Crystal	System	Functional	Remark	log10 of the equilibrium fractional coverage by the intact molecule at 250 °C, ignoring reactions
amorphous Al₂O₃ with 7.2×10¹⁴ OH/cm²	Mo(CO)6 adsorbed on a full inhibitor layer of hexafluoroacetylacetone (enol) (bound by Hhfac + OH* → C5HO2F6* + H2O; 2.7 per nm²), surface cell area 1.11 nm², p = 10 Pa	transition-state theory on rev-vdW-DF2//r2SCAN+rVV10	not checked against measurements; one patch of a glass that a learned potential made; the slab has a lower form; with estimated vibrations	-9.4